First-principles data

compound, system, theory, nearest-neighbor Pt-N distance (charge state +2) [Å], displacement of Pt from the lattice site in charge state +2 [Å], nearest-neighbor Pt-N distance (charge state +1) [Å], displacement of Pt from the lattice site in charge state +1 [Å], nearest-neighbor Pt-N distance (charge state 0) [Å], displacement of Pt from the lattice site in charge state 0 [Å]
AlN (aluminum nitride), Pt_{Al} center, DFT (r2SCAN), 1.99, 0.17, 2.04, 0.12, 2.11, 0.04